DFT results

Compound  Symmetry  Case  Theory  Remark  Result
(100) HfF$_{4}$  -  reaction Hf(dmae)2* + 2 F* → Hf vacancy + HfF2(dmae)2(g) (dmae = 2-dimethylaminoethoxide) at a top Hf atom (originally bonded to 6 F), 1.52 nm² surface cell  rev-vdW-DF2//r2SCAN+rVV10  not checked against measurements; a state may be metastable  desorption energy of the volatile etch product 3.30 eV
a-In-Zn-O (cation ratio In:Zn = 1:1)  -  O atom (bonded to 1 In and 3 Zn; to 1 In and 2 Zn without the defect; 3.19 Å from the defect) at interstitial H (charge +1; as a hydroxyl; nearest metals Zn at 2.5 Å, Zn at 2.6 Å, Zn at 2.6 Å, In at 2.6 Å and In at 2.8 Å)  LAK on r2SCAN geometries  such values missed their lab check; a learned potential made the glass; the sign means little, as η is near 1  oxygen-17 quadrupolar coupling C_Q -3.45 MHz
magnesium oxide MgO  Fm$\bar{3}$m, no. 225  substitutional lead on the magnesium site (Pb$_\text{Mg}$), charge +1, spin 1/2, about Oh symmetry, nucleus: Mg with 6 O at 2.03 to 2.11 Å, 4.27 Å from the atom with the most spin, mean of 6 alike  DD-PBE0 on HSE06 geometries  the isotropic part lacks core polarization  ²⁵Mg isotropic hyperfine coupling constant -3.56 MHz; ²⁵Mg axial hyperfine parameter b (A∥ = a + 2b) -0.39 MHz
NaCl-type AlN with 2.08% Li and 4.17% Si substitution on the cation sublattice  -  σ = 0, single SQS configuration, Al$_{45}$Si$_{2}$LiN$_{48}$  r2SCAN+rVV10  this method missed its lab check  relative energy (wurtzite phase = 0) 309.2 meV per formula unit
loss of one H atom from adsorbed CH$_{3}$CH$_{2}$OH to the Mo(110) surface, leaving CH$_{3}$CH$_{2}$O* and H*, at a chlorine precoverage of 8.9 atoms per nm²  -  surface cell area 1.12 nm²  harmonic transition-state theory on RPBE//rev-vdW-DF2  -  log10 γ (reaction probability per gas-phase collision with the surface, no blocking by the layer, 300 °C) -20.5
S substituting for Ir at the Σ5 (310)[001] symmetric tilt grain boundary in IrAl with the CsCl structure  -  Ir substitutional site, 0.9 Å off the boundary plane, 1 solute/0.85 nm²  r2SCAN  not checked against measurements  ΔE$_{seg}$ from a substitutional site in bulk IrAl (negative = attractive) -1.59 eV
CHCCHCHC adsorbed on Ir(100)  -  -  r2SCAN+rVV10//rev-vdW-DF2  the same calculation in rev-vdW-DF2 missed its lab check  ΔE$_{f}$ [CH$_{4}$(g)/H$_{2}$(g) reference] 4.30 eV
amorphous In-Ga-Zn oxide (In:Ga:Zn = 3:2:1)  -  hydroxyl's O at interstitial H (charge +1)  LAK ΔSCF on r2SCAN geometries  a learned potential made the glass; some sites include a lasting rearrangement of the glass  1-sigma scatter of the oxygen 1s core-electron binding energy shift (ΔCEBE) across 32 sites 0.37 eV
a-In-Ga-O (cation ratio In:Ga = 2:1)  -  O atom (bonded to 3 In and 1 Ga; 3.55 Å from the defect) at an O vacancy holding one H (charge -1; as H on metal; the missing O was bonded to 4 In; nearest metals In at 2.0 Å, In at 2.2 Å, In at 2.4 Å, In at 2.6 Å and Ga at 3.4 Å)  HSE06 on r2SCAN geometries  such values missed their lab check; a learned potential made the glass; it may ionize in a larger cell; metals trap two of the electrons, and in HSE06 such forms are almost never as stable as charge +1; includes a lasting rearrangement of the glass  oxygen-17 quadrupolar coupling C_Q 2.52 MHz
Si(111) with an on-top H monolayer (one per top Si) plus an additional 1.7 HF per nm²  -  recoil ejection of F from the surface, PKA: F with 1 F–Si bond to the surface, depth from topmost atom: 0.10 Å, direction: outward normal, cell: 1.15 nm², temperature: 0 K  r2SCAN molecular dynamics  not checked against measurements; may be off, as the trajectory didn't conserve energy well  estimated asymptotic outward kinetic energy of F$_{2}$(SiH) for an initial recoil energy of 4.324 eV 0.07 eV
α-AlF$_{3}$ (11$\bar{2}$0)  -  ligand transfer F* + Si(CH3)4 → CH3* + SiF(CH3)3, which hands CH3 to a top Al atom (originally bonded to 5 F), 1.39 nm² surface cell  r2SCAN+rVV10  not checked against measurements  energy of the most stable bound state found, relative to the separated reactants -1.33 eV; reaction energy from the most strongly bound state found to the separated products 1.50 eV
MoSi2  I4/mmm  free-standing 2 nm diameter [110] nanowire, 106 atoms per repeat, as Mo36Si70  PBEsol on rescaled r2SCAN geometries  not checked against measurements  energy ΔE above the bulk crystal at T = 0 K with Mo metal as the reservoir for atoms in excess of stoichiometry 0.441 eV per atom; 0 K surface excess energy per nominal area with a metallic Mo reservoir for off-stoichiometric atoms 2.65 J/m²
non-crystalline In–Ga–Zn oxide with [In]:[Ga]:[Zn] = 1:4:1  -  Ga atom (bonded to 5 O at 1.86 to 2.06 Å), quenched, defect-free, sample ID 6  HSE06 on r2SCAN geometries  such values missed their lab check; a learned potential made the glass  ⁷¹Ga quadrupole coupling constant (C_Q) -16.0 MHz
pristine GaAs(110)  -  etch step *AsH2 + *AsH → *As + AsH3(g) (AsH3 forming from AsH2 and a neighbouring AsH; once the site has reacted with 3 HCl), 1.35 nm² surface cell  RPBE//r2SCAN+rVV10  not checked against measurements; a better way to the gas may need less; the product's form varies between like surfaces  desorption energy E$_{des}$ of the volatile product -0.17 eV
bixbyite Y$_{2}$O$_{3}$(111) fluorinated with 3.1 bridging F per nm²  -  recoil ejection of O from the surface, single trajectory, O bonded to 4 Y atoms of the slab and 1.78 Å lower than the highest atom, given 12.23 eV of kinetic energy along the outward normal, 1.94 nm² supercell, T = 0 K  r2SCAN molecular dynamics  -  upward displacement of the O atom at 4.48 fs 0.54 Å; upward displacement of the O atom at 9.16 fs 1.08 Å; upward displacement of the O atom at 13.35 fs 1.52 Å; upward displacement of the O atom at 19 fs 2.05 Å; upward displacement of the O atom at 25.59 fs 2.58 Å; upward displacement of the O atom at 31.81 fs 3.01 Å
initially bare α-Al2O3(0001), after replacing 7.3 O per nm² by S  -  reaction O(surface) + H2S(g) → S(surface) + H2O(g), 1.37 nm² surface cell  (RPA+rSE)@PBEsol//r2SCAN+rVV10  not checked against measurements; a rebuilt layer, which a real surface needn't reach  mean energy of reaction for building up this coverage from zero 0.84 eV
loss of one H atom from adsorbed H$_{2}$O$_{2}$ to the Rh(111) surface, leaving OOH* and H*, at a PF$_{3}$ precoverage of 3.0 per nm²  -  surface cell area 1.01 nm²  r2SCAN+rVV10//rev-vdW-DF2  the same calculation in rev-vdW-DF2 missed its lab check on clean surfaces' barriers; only an estimate, as no saddle converged; the slab's lower magnetic state isn't used; the clean surface's value is doubtful; further bonds break past the saddle  ΔE$_{a}$,app (covered − clean), with gas-phase reference states -0.04 eV
crystalline Si$_{3}$Ge (P-4m2) with 3.8×10²⁰ cm⁻³ of Bi impurities at 1.04% Si-site occupancy  -  ordered alloy, neutral dopant supercell, mm2 site bonded to 2 Si and 2 Ge, cell not relaxed after doping (undoped r2SCAN lattice)  r2SCAN  the same calculation in HSE06 missed its lab check; another form is close in energy, and other methods may prefer it  spin-orbit correction to the optical effective mass m*$_{opt}$ in a rigid-band model of the pristine host at equal electron density 0.0 %
zircon-type HfSiO$_{4}$  -  substitutional vanadium on the hafnium site, charge -1, spin 1, about Cs symmetry, nucleus: O with 1 Si at 1.59 Å and 1 Hf at 2.00 Å, 2.7 Å from the atom with the most spin  HSE06  -  isotropic hyperfine interaction with the oxygen-17 nucleus -6.78 MHz; axial component of the ¹⁷O hyperfine tensor, (A∥ − A$_{iso}$)/2 -1.79 MHz; ¹⁷O quadrupolar coupling constant C$_{Q}$ -3.55 MHz; quadrupole asymmetry parameter 0.23; spin-up minus spin-down electron count in the atom's Voronoi cell 0.021 electrons; local s-channel spin population (PAW-sphere projection) 0.002 electrons
C dangling bond (backed by three Si) with added H near the interface of nitrided SiO2 on 4H-SiC(11-20)  -  0.8 Å into the 4H-SiC from interface 1  HSE06  one site in one model; a lower structure may be missing; this method missed its lab check  passivation energy (negative if exothermic) relative to molecular H$_{2}$, for E$_{F}$ at the 4H-SiC mid-gap -2.23 eV
non-crystalline In–Ga–Zn oxide with [In]:[Ga]:[Zn] = 2:3:1  -  O atom (bonded to 3 In and 1 Zn; 2.74 Å from the defect) at an O vacancy holding one H (charge +1; as H on metal; the missing O was bonded to 1 In, 1 Ga and 2 Zn; nearest metals Zn at 1.9 Å, Zn at 2.0 Å, Ga at 2.1 Å, In at 2.4 Å and In at 3.3 Å)  r2SCAN  not checked against measurements; a learned potential made the glass; without the cell's charged background, about 0.2 eV higher per unit of positive charge; with the core hole its sign may differ  initial-state O 1s core-level shift (CLS) from the mean O binding energy in the defect-free film -0.04 eV; initial-state O 1s core-level binding energy shift relative to the same atom in the defect-free structure 0.12 eV
O loss from WOF$_{4}$* to give WF$_{4}$* and O* on the Si-terminated (112) facet of tetragonal-phase WSi$_{2}$ already carrying 5.6 I adatoms per nm²  -  surface cell area 1.24 nm²  harmonic transition-state theory on r2SCAN+rVV10//rev-vdW-DF2  the same calculation in rev-vdW-DF2 missed its lab check on clean surfaces' barriers; the layer has a lower arrangement that the search missed; the surface itself rearranges; the layer rearranges into a higher form than its reference, and a lower one may exist; may include a further rebuilding of the surface; DFT didn't follow the whole path; may be too fast, as any rise to the separated fragments isn't counted  log10 γ (reaction probability per gas-phase collision with the surface, no blocking by the layer, 300 °C) -22.2
molybdenum sulfide MoS$_{2}$  P6$_{3}$/mmc, no. 194  2H phase, sheared along [1$\bar{1}$00] on (0001), remaining stresses zero  r2SCAN+rVV10  -  gap between the layers (at 0% shear strain) 3.103 Å; gap between the layers (at 1.4% shear strain) 3.104 Å; gap between the layers (at 2.4% shear strain) 3.111 Å; gap between the layers (at 3% shear strain) 3.116 Å; gap between the layers (at 3.5% shear strain) 3.118 Å; gap between the layers (at 4.4% shear strain) 3.134 Å
clean InP(110)  -  band of the antisymmetric N-C stretch of CH3 bonded to N (one mode per cell) at the reacting site after the step SiMe3(NMe2) → SiMe3* + NMe2*, cell area 1.5 nm²  rev-vdW-DF2  the product may have lower forms  d$_{avg}$ of the bonds involved in the stretching mode 1.449 Å